{"formula": "GaP", "sg": "F-43m", "case": "Te on P's site at the P core of the Lomer edge dislocation, Burgers vector 1/2⟨110⟩, line along ⟨110⟩, glide plane (001), core structure: 5/7 ring, one defect per 15.4 Å of line", "xc": "r2SCAN meta-GGA", "remark": "this method missed its lab check in Si; may be much too strong, as the cell's other dislocations add to the shear; includes the potential of a charged line, which depends on the cell; the crystal between the cell's cores is strongly sheared", "dislocation binding energy for a Fermi level 1.14 eV above the valence band maximum, positive if attractive [eV]": 0.43}
{"formula": "GaSb", "sg": "F-43m", "case": "Zn on Ga's site at the Ga core of the 90° Shockley partial, Burgers vector 1/6⟨112⟩, line along ⟨110⟩, glide plane (111), core structure: glide set, with the double-period reconstruction, one defect per 17.3 Å of line", "xc": "r2SCAN meta-GGA", "remark": "this method missed its lab check in Si; includes the potential of a charged line, which depends on the cell", "dislocation binding energy for a Fermi level 0.07 eV above the valence band maximum, positive if attractive [eV]": 0.04, "dislocation binding energy for a Fermi level 0.37 eV above the valence band maximum, positive if attractive [eV]": -0.05}
{"formula": "GaN", "sg": "P6_3mc, no. 186", "case": "Be_Ga at an a-type edge threading dislocation, Burgers vector 1/3⟨11-20⟩, line along [0001], glide plane (1-100), core structure: 5/7 ring, one defect per 10.4 Å of line", "xc": "HSE06 on r2SCAN geometries", "remark": "the same calculation in r2SCAN missed its lab check in Si", "dislocation binding energy for a Fermi level 1.6 eV above the valence band maximum, positive if attractive [eV]": 2.15, "dislocation binding energy for a Fermi level 2.8 eV above the valence band maximum, positive if attractive [eV]": 1.08}
{"formula": "ZnTe", "sg": "F-43m", "case": "interstitial Na at the Zn core of the 30° Shockley partial, Burgers vector 1/6⟨112⟩, line along ⟨110⟩, glide plane (111), core structure: glide set, unreconstructed, one defect per 17.3 Å of line", "xc": "r2SCAN meta-GGA", "remark": "this method missed its lab check in Si; the core shifts or is rebuilt, so it depends on the defects' spacing; includes the potential of a charged line, which depends on the cell", "defect–dislocation interaction energy at EF = Eg/2 above the VBM, attraction counted as positive, charge -1 at the core and +1 in bulk [eV]": 0.39, "Eb to the dislocation (q = +1, Eb > 0 attractive) [eV]": -0.07}
{"formula": "SiC", "sg": "P6_3mc, no. 186", "case": "Ni_Si at the Si core of the vacancy-type Frank partial dislocation, polytype 4H, Burgers vector b = 1/4[0001], line sense ⟨11-20⟩, fault lying in (0001), best core structure located, defects 12.3 Å apart along the core", "xc": "r2SCAN meta-GGA", "remark": "this method missed its lab check in Si; the clean core has a lower form, which was corrected for", "Eb to the dislocation (q = -1, Eb > 0 attractive) [eV]": 2.22, "Eb to the dislocation (q = +1, Eb > 0 attractive) [eV]": 2.85, "Eb to the dislocation (q = 0, Eb > 0 attractive) [eV]": 2.64}
{"formula": "AlN", "sg": "P63mc", "case": "interstitial O at the threading edge (a-type) dislocation, Burgers vector 1/3⟨11-20⟩, line along [0001], glide plane (1-100), core structure: 4 ring, one defect per 10.0 Å of line", "xc": "r2SCAN meta-GGA", "remark": "this method missed its lab check in Si; the clean core has a lower form, which was corrected for; the core shifts or is rebuilt, so it depends on the defects' spacing", "defect–dislocation interaction energy at EF = Eg/2 above the VBM, attraction counted as positive, charge -1 at the core and 0 in bulk [eV]": 5.16, "Eb to the dislocation (q = +1, Eb > 0 attractive) [eV]": 5.26, "Eb to the dislocation (q = 0, Eb > 0 attractive) [eV]": 4.48, "Eb to the dislocation (q = -1, Eb > 0 attractive) [eV]": 5.84}
{"formula": "Ge", "sg": "Fd-3m, no. 227", "case": "Mn substituting for Ge at an undissociated screw dislocation, Burgers vector 1/2⟨110⟩, line along ⟨110⟩, core structure: glide set, reconstructed with a double period, one defect per 16.1 Å of line", "xc": "r2SCAN meta-GGA", "remark": "this method missed its lab check in Si", "Eb to the dislocation (q = 0, Eb > 0 attractive) [eV]": 1.02, "Eb to the dislocation (q = -1, Eb > 0 attractive) [eV]": 1.02}
{"formula": "AlSb", "sg": "F-43m, no. 216", "case": "Sb-site O at the 90° Al-core Shockley partial, Burgers vector 1/6⟨112⟩, line along ⟨110⟩, glide plane (111), core structure: glide set, with the double-period reconstruction, one defect per 17.5 Å of line", "xc": "HSE06 on r2SCAN geometries", "remark": "the same calculation in r2SCAN missed its lab check in Si; the core shifts or is rebuilt, so it depends on the defects' spacing; includes the potential of a charged line, which depends on the cell", "defect–dislocation interaction energy at EF = Eg/2 above the VBM, attraction counted as positive, charge +1 at the core and -1 in bulk [eV]": 1.04, "Eb to the dislocation (q = +1, Eb > 0 attractive) [eV]": 1.36, "Eb to the dislocation (q = -1, Eb > 0 attractive) [eV]": 0.97}
{"formula": "Si", "sg": "Fd-3m", "case": "interstitial Mo at the perfect 60° dislocation, Burgers vector 1/2⟨110⟩, line along ⟨110⟩, glide plane (111), core structure: glide set, with a 5/7 ring and its core atoms paired along the line, one defect per 15.4 Å of line", "xc": "dielectric-dependent r2SCAN hybrid on r2SCAN geometries", "remark": "the same calculation in r2SCAN missed its lab check", "Eb to the dislocation (q = 0, Eb > 0 attractive) [eV]": 0.37}
{"formula": "Nb", "sg": "Im-3m, no. 229", "case": "substitutional Os (Nb site) at the 1/2⟨111⟩ dislocation of screw character, dislocation with b = 1/2⟨111⟩ lying along ⟨111⟩, defect–image distance 8.5 Å along the line", "xc": "r2SCAN on PBEsol geometries", "remark": "this method missed its lab check in other metals; only the best place tried, as it's hardly bound or is repelled", "defect–dislocation interaction energy, with attraction counted as positive [eV]": -0.05}
{"formula": "Al", "sg": "Fm-3m, no. 225", "case": "Pt_Al at the 60° 1/2⟨110⟩ dislocation, slip vector 1/2⟨110⟩ on (111), line sense along ⟨110⟩, one defect per 8.5 Å of dislocation length", "xc": "DFT (PBEsol)", "remark": "the same calculation in r2SCAN missed its lab check", "defect–dislocation interaction energy, with attraction counted as positive [eV]": 0.26}
{"formula": "Zr", "sg": "P6_3/mmc, no. 194", "case": "Ag substituting for Zr at an ⟨a⟩-type edge dislocation on the prismatic plane, dislocation with 1/3⟨11-20⟩ Burgers vector on the (1-100) slip plane, line sense along [0001], supercell length 10.2 Å per defect along the line", "xc": "RPBE on PBEsol geometries", "remark": "the same calculation in r2SCAN missed its lab check in other metals", "defect–dislocation interaction energy, with attraction counted as positive [eV]": 0.54}
{"formula": "InP", "sg": "F-43m, no. 216", "case": "In-site Ga at the 90° P-core Shockley partial, Burgers vector 1/6⟨112⟩, line along ⟨110⟩, glide plane (111), core structure: glide set, with the double-period reconstruction, one defect per 16.7 Å of line", "xc": "r2SCAN meta-GGA", "remark": "this method missed its lab check in Si", "dislocation binding energy for a Fermi level 0.49 eV above the valence band maximum, positive if attractive [eV]": 0.19, "dislocation binding energy for a Fermi level 1.03 eV above the valence band maximum, positive if attractive [eV]": 0.19}
{"formula": "AlP", "sg": "F-43m", "case": "Cd on Al's site at the Al core of the 30° Shockley partial, Burgers vector 1/6⟨112⟩, line along ⟨110⟩, glide plane (111), core structure: glide set, with its core atoms paired along the line, one defect per 15.5 Å of line", "xc": "dielectric-dependent r2SCAN hybrid on r2SCAN geometries", "remark": "the same calculation in r2SCAN missed its lab check in Si; includes the potential of a charged line, which depends on the cell", "defect–dislocation binding energy (>0 attractive), Fermi level 55% up the band gap, core charge +1, bulk charge -1 [eV]": 1.19}
{"formula": "Mo", "sg": "Im-3m, no. 229", "case": "Sc_Mo at a ⟨100⟩-type edge dislocation, Burgers vector b = ⟨100⟩, ξ = ⟨011⟩, glide on (011), linear defect density of 1 per 8.9 Å", "xc": "DFT (PBEsol)", "remark": "the same calculation in r2SCAN missed its lab check in other metals", "defect–dislocation interaction energy, with attraction counted as positive [eV]": 1.11}
{"formula": "BP", "sg": "F-43m, no. 216", "case": "B-site In at the 30° P-core Shockley partial, Burgers vector 1/6⟨112⟩, line along ⟨110⟩, glide plane (111), core structure: glide set, with its core atoms paired along the line, one defect per 12.8 Å of line", "xc": "HSE06 on r2SCAN geometries", "remark": "the same calculation in r2SCAN missed its lab check in Si", "Eb to the dislocation (q = 0, Eb > 0 attractive) [eV]": 1.46}
{"formula": "AlAs", "sg": "F-43m, no. 216", "case": "As-site C at the 90° Al-core Shockley partial, Burgers vector 1/6⟨112⟩, line along ⟨110⟩, glide plane (111), core structure: glide set, with the double-period reconstruction, one defect per 16.1 Å of line", "xc": "HSE06 on r2SCAN geometries", "remark": "the same calculation in r2SCAN missed its lab check in Si; includes the potential of a charged line, which depends on the cell", "defect–dislocation interaction energy at EF = Eg/2 above the VBM, attraction counted as positive, charge +1 at the core and -1 in bulk [eV]": 0.75, "Eb to the dislocation (q = -1, Eb > 0 attractive) [eV]": 0.05}
{"formula": "ZnO", "sg": "P6_3mc, no. 186", "case": "vacancy on the O sublattice near the core of the pure-screw threading dislocation with b = [0001], Burgers vector b = [0001], ξ ∥ [0001], most stable core structure found, defect spacing of 10.4 Å along the dislocation line", "xc": "HSE06 on r2SCAN geometries", "remark": "the same calculation in r2SCAN missed its lab check in Si", "dislocation binding energy for a Fermi level 0.39 eV above the valence band maximum, positive if attractive [eV]": 2.64, "dislocation binding energy for a Fermi level 2.42 eV above the valence band maximum, positive if attractive [eV]": 1.69}
{"formula": "GaAs", "sg": "F-43m, no. 216", "case": "Se_As substitutional defect at a 90° Shockley partial with As core, Burgers vector 1/6⟨112⟩, line along ⟨110⟩, glide plane (111), core structure: glide set, with the double-period reconstruction, one defect per 16.0 Å of line", "xc": "r2SCAN meta-GGA", "remark": "this method missed its lab check in Si; includes the potential of a charged line, which depends on the cell", "defect–dislocation interaction energy at EF = Eg/2 above the VBM, attraction counted as positive, charge -1 at the core and +1 in bulk [eV]": 0.54, "Eb to the dislocation (q = +1, Eb > 0 attractive) [eV]": -0.10}
{"formula": "Au", "sg": "Fm-3m, no. 225", "case": "Ga_Au at the 60° 1/2⟨110⟩ dislocation, slip vector 1/2⟨110⟩ on (111), line sense along ⟨110⟩, one defect per 8.7 Å of dislocation length", "xc": "RPBE on PBEsol geometries", "remark": "the same calculation in r2SCAN missed its lab check in other metals", "defect–dislocation interaction energy, with attraction counted as positive [eV]": 0.10}
{"formula": "Ta", "sg": "Im-3m, no. 229", "case": "substitutional Fe (Ta site) at the 1/2⟨111⟩ dislocation of edge character, slip vector 1/2⟨111⟩ on (110), line sense along ⟨112⟩, one defect per 8.0 Å of dislocation length", "xc": "RPBE on PBEsol geometries", "remark": "the same calculation in r2SCAN missed its lab check", "defect–dislocation interaction energy, with attraction counted as positive [eV]": 0.76}